Simulation summary

crystal; space group; case; method; remark; result
rhodium adatom on the Si termination of MnP-type RhSi(011); -; unreconstructed surface, lowest-energy termination; PBEsol + transition-state theory with r²SCAN vibrations; the same calculation in r2SCAN missed its lab check on pure metals' adatoms; "log10 of the defect diffusion coefficient in cm²/s at 300 °C perpendicular to [100] -13.2; lg(δD) for surface mass transport, δD in cm³/s, T = 100 °C, across [100], stoichiometric crystal -45.4; lg(δD) for surface mass transport, δD in cm³/s, T = 300 °C, across [100], stoichiometric crystal -32.8; lg(δD) for surface mass transport, δD in cm³/s, T = 400 °C, across [100], stoichiometric crystal -29.3"
zirconium monosilicide; Cmcm, #63; vacant Zr site; PBEsol + transition-state theory with r²SCAN vibrations; "the same calculation in r2SCAN missed its lab check on diffusion in compounds; a lower path may exist"; log10 Dd ∥ b (defect diffusivity in cm²/s, T = 300 °C) -41.6
Al monovacancy on the Al termination of D022-type Al3V(101); -; unreconstructed surface, lowest-energy termination; r²SCAN + transition-state theory with r²SCAN vibrations; "this method missed its lab check on pure metals' adatoms; a lower form of the defect may exist; uses lower magnetic states in which it wasn't relaxed; this ideal face wouldn't be stable in equilibrium"; "base-10 logarithm of the defect diffusion coefficient (cm²/s) parallel to [010] at 300 °C -8.0; log10 of the surface diffusion coefficient for mass transport times layer thickness, δD_s in cm³/s, at 100 °C along [010] for the stoichiometric crystal -23.3; log10 of the surface diffusion coefficient for mass transport times layer thickness, δD_s in cm³/s, at 300 °C along [010] for the stoichiometric crystal -18.9; log10 of the surface diffusion coefficient for mass transport times layer thickness, δD_s in cm³/s, at 400 °C along [010] for the stoichiometric crystal -17.7"
Si adatom on the Hf/Si-terminated (101) surface of CuAl2-type Hf2Si; -; unreconstructed surface, lowest-energy termination; RPBE + transition-state theory with r²SCAN vibrations; "the same calculation in r2SCAN missed its lab check on pure metals' adatoms; this ideal face wouldn't be stable in equilibrium"; base-10 logarithm of the defect diffusion coefficient (cm²/s) parallel to [-1-11] at 300 °C -21.9